DFT results

## amorphous SiO₂ with 4.1 OH per 100 Å² of surface, (cyclopentadienyl)tris(dimethylamido)hafnium adsorbed on a full inhibitor layer of methanesulfonic acid (bound by MeSO3H + OH* → CH3SO3* + H2O; 3.4 per nm²), less one molecule per cell,, 1.45 nm² of surface per supercell
transition-state theory on HSE06-D3(BJ)//r2SCAN+rVV10 results
remark: not checked against measurements; one patch of a glass that a learned potential made; the slab has a lower form; with estimated vibrations
Arrhenius activation energy of molecular desorption (250 °C): 0.76 eV
log10 of the rate constant of molecular desorption in s⁻¹ (150 °C): 10.1
log10 of the rate constant of molecular desorption in s⁻¹ (250 °C): 11.8
log10 of the rate constant of molecular desorption in s⁻¹ (350 °C): 13.0

## amorphous HfO₂ with 6.7 OH per 100 Å² of surface, tetrakis(dimethylamido)hafnium adsorbed on a full inhibitor layer of 3-hexyne (bound by hexyne + H* → C6H11*; 2.5 per nm²), less one molecule per cell,, 1.19 nm² of surface per supercell
transition-state theory on rev-vdW-DF2//r2SCAN+rVV10 results
remark: not checked against measurements; one patch of a glass that a learned potential made; with estimated vibrations
Arrhenius activation energy of molecular desorption (250 °C): 0.74 eV
log10 of the rate constant of molecular desorption in s⁻¹ (150 °C): 10.2
log10 of the rate constant of molecular desorption in s⁻¹ (250 °C): 11.9
log10 of the rate constant of molecular desorption in s⁻¹ (350 °C): 13.1

## amorphous Si₃N₄ film surface with NH₂ and NH site densities of 4.3 and 4.3 nm⁻², respectively, MoO2Br2 adsorbed on a full inhibitor layer of acetylacetone (enol) (bound by Hacac + NH2* → C5H7O2* + NH3; 3.4 per nm²), 1.16 nm² of surface per supercell
transition-state theory on r2SCAN+rVV10 results
remark: not checked against measurements; one patch of a glass that a learned potential made; the slab has a lower form; with estimated vibrations
Arrhenius activation energy of molecular desorption (400 °C): 0.96 eV
log10 of the prefactor of molecular desorption in s⁻¹ (400 °C): 17.2
log10 of the rate constant of molecular desorption in s⁻¹ (250 °C): 7.9
log10 of the rate constant of molecular desorption in s⁻¹ (400 °C): 10.0
log10 of the rate constant of molecular desorption in s⁻¹ (550 °C): 11.3

## bare W(110) surface, tetrakis(dimethylamido)hafnium adsorbed on a full inhibitor layer of (diethylamino)trimethylsilane (bound by SiMe3(NEt2) → SiC7H18N* + ½ H2; 2.0 per nm²), less one molecule per cell,, 1.48 nm² of surface per supercell
transition-state theory on optB88-vdW//r2SCAN+rVV10 results
remark: not checked against measurements; with estimated vibrations
Arrhenius activation energy of molecular desorption (250 °C): 1.65 eV
log10 of the rate constant of molecular desorption in s⁻¹ (150 °C): 4.0
log10 of the rate constant of molecular desorption in s⁻¹ (250 °C): 7.8
log10 of the rate constant of molecular desorption in s⁻¹ (350 °C): 10.3

## bare Ru(0001) surface, bis(ethylcyclopentadienyl)ruthenium adsorbed on a full inhibitor layer of thiophene (bound by thiophene → C4H4S*; 2.5 per nm²), 1.57 nm² of surface per supercell
transition-state theory on r2SCAN+rVV10 results
remark: not checked against measurements; with estimated vibrations
Arrhenius activation energy of molecular desorption (250 °C): 0.92 eV
log10 of the prefactor of molecular desorption in s⁻¹ (250 °C): 18.2
log10 of the rate constant of molecular desorption in s⁻¹ (150 °C): 7.3
log10 of the rate constant of molecular desorption in s⁻¹ (250 °C): 9.4
log10 of the rate constant of molecular desorption in s⁻¹ (350 °C): 10.8

## amorphous Al₂O₃ with 7.2 OH per 100 Å² of surface, 1,2,4-triazole adsorbed, 1.11 nm² of surface per supercell
transition-state theory on HSE06-D3(BJ)//r2SCAN+rVV10 results
remark: not checked against measurements; includes a surface proton's move; one patch of a glass that a learned potential made; the slab has a lower form
Arrhenius activation energy of molecular desorption (250 °C): 1.46 eV
log10 of the rate constant of molecular desorption in s⁻¹ (150 °C): 0.5
log10 of the rate constant of molecular desorption in s⁻¹ (250 °C): 3.8
log10 of the rate constant of molecular desorption in s⁻¹ (350 °C): 6.1
log10 of the rate constant of molecular desorption in s⁻¹ (450 °C): 7.7

## bare Cu(111) surface, tetrakis(dimethylamido)hafnium adsorbed on a full inhibitor layer of 2,2,6,6-tetramethyl-3,5-heptanedione (enol) (bound by Hthd → C11H19O2* + ½ H2; 1.3 per nm²), less one molecule per cell,, 1.48 nm² of surface per supercell
transition-state theory on optB88-vdW//r2SCAN+rVV10 results
remark: not checked against measurements; with estimated vibrations
Arrhenius activation energy of molecular desorption (250 °C): 1.66 eV
log10 of the rate constant of molecular desorption in s⁻¹ (150 °C): 2.4
log10 of the rate constant of molecular desorption in s⁻¹ (250 °C): 6.3
log10 of the rate constant of molecular desorption in s⁻¹ (350 °C): 8.8

## bare TiN(100), MoCl5 adsorbed on a full inhibitor layer of ethanol (bound by EtOH → C2H5O* + ½ H2; 6.7 per nm²), less one molecule per cell,, 1.78 nm² cell
transition-state theory on optB88-vdW//r2SCAN+rVV10 results
remark: not checked against measurements; with estimated vibrations
Arrhenius activation energy of molecular desorption (400 °C): 2.34 eV
log10 of the rate constant of molecular desorption in s⁻¹ (250 °C): -3.3
log10 of the rate constant of molecular desorption in s⁻¹ (400 °C): 1.8
log10 of the rate constant of molecular desorption in s⁻¹ (550 °C): 4.9

## bare Mo(110) surface, MoCl5 adsorbed on a full inhibitor layer of ethanol (bound by EtOH → C2H5O* + ½ H2; 5.9 per nm²), less one molecule per cell,, 1.54 nm² of surface per supercell
transition-state theory on optB88-vdW//r2SCAN+rVV10 results
remark: not checked against measurements; the inhibitors move aside, over an unknown barrier; the reference layer relaxed to a lower form; with estimated vibrations
Arrhenius activation energy of molecular desorption (400 °C): 4.67 eV
log10 of the rate constant of molecular desorption in s⁻¹ (250 °C): -26.9
log10 of the rate constant of molecular desorption in s⁻¹ (400 °C): -16.9
log10 of the rate constant of molecular desorption in s⁻¹ (550 °C): -10.5

## disordered RuO₂/Ru(0001) with 3.8 OH nm⁻², a stand-in for ruthenium's native oxide, tricarbonyl(trimethylenemethane)ruthenium adsorbed on a full inhibitor layer of bis(dimethylamino)dimethylsilane (bound by SiMe2(NMe2)2 + H* → SiC4H12N* + C2H7N; 1.9 per nm²), 1.57 nm² of surface per supercell
transition-state theory on optB88-vdW//r2SCAN+rVV10 results
remark: not checked against measurements; its electronic state is in doubt; one patch of a glass that a learned potential made; with estimated vibrations
Arrhenius activation energy of molecular desorption (250 °C): 0.62 eV
log10 of the rate constant of molecular desorption in s⁻¹ (150 °C): 10.1
log10 of the rate constant of molecular desorption in s⁻¹ (250 °C): 11.5
log10 of the rate constant of molecular desorption in s⁻¹ (350 °C): 12.5

## amorphous TiO₂ with 4.1 OH per 100 Å² of surface, MoCl5 adsorbed on a full inhibitor layer of acetylacetone (enol) (bound by Hacac + OH* → C5H7O2* + H2O; 2.0 per nm²), 1.46 nm² of surface per supercell
transition-state theory on r2SCAN+rVV10 results
remark: not checked against measurements; one patch of a glass that a learned potential made; with estimated vibrations
Arrhenius activation energy of molecular desorption (400 °C): 0.74 eV
log10 of the prefactor of molecular desorption in s⁻¹ (400 °C): 16.5
log10 of the rate constant of molecular desorption in s⁻¹ (250 °C): 9.4
log10 of the rate constant of molecular desorption in s⁻¹ (400 °C): 11.0
log10 of the rate constant of molecular desorption in s⁻¹ (550 °C): 12.0